Computed values

crystal & space group & system & theory & remark & hole effective mass m_h* harmonically averaged over directions [m0] \\
\hline
Y2Sc4InN7 & R3m & - & PBEsol & doubtful: the gap is so narrow that the bands may be inverted & 0.627 \\
La2YAlO6 & P-6m2 & on the lattice of La2ScAlO6 & r2SCAN & doubtful & 2.169 \\